Computed values

YHTeSe (Pm) / HSE06+D3 / lattice constant a 5.871 Å / lattice constant b 4.257 Å / lattice constant c 8.839 Å / density 4.458 g/cm³ / mean distance to the nearest neighbour 2.245 Å / β of the conventional cell 91.27 °
SrYScTe4 (P2/m, monoclinic), +0.8% biaxial strain in the (001) plane / HSE06 / longest distance from Y to its first shell of neighbours 3.084 Å / strain normal to the (001) plane -0.660 %
CuAu-ordered InCuS2 / r²SCAN / hole mass (harmonic mean over directions) 0.224 m_e [observed: InCuS2 (roquesite, I-42d): hole mass = 1.3 m_e (Hall effect)]
Ti2PdAg (Fm-3m, cubic) / PBEsol+SOC / density of states within about 0.2 eV of the Fermi level 1.573 states/eV per atom / largest spin moment on one atom 0.376 μB / largest orbital moment on one atom, in size 0.002 μB